DFT results

r2SCAN run on CoGaIr2 in #225 finished: permittivity at 633 nm (ε1) = 11, permittivity at 633 nm (ε2) = 26
r2SCAN run on Al4Cu2Y3 in #12 finished: permittivity at 633 nm (ε1) = -4.4, permittivity at 633 nm (ε2) = 13